First-principles data

Compound; System; Method; Remark; ¹⁷O C_Q [MHz]
InGaZnO₄ in the amorphous phase; "O atom (bonded to 1 In and 2 Zn; 1.57 Å from the defect) at interstitial H (charge +1; as a hydroxyl; nearest metals Zn at 2.3 Å, Zn at 2.3 Å, Zn at 2.6 Å, Zn at 2.6 Å and In at 2.8 Å)"; LAK on r2SCAN geometries; "such values missed their lab check; a learned potential made the glass"; 4.13